With r2SCAN, we obtain for Mg<sub>3</sub>Cu<sub>2</sub>Sn<sub>3</sub> (space group #65) a volume of 20.8 Å³/atom.

With r2SCAN, we obtain for La2Mg2BeSi3 (space group Amm2) a volume of 21.2 Å³/atom.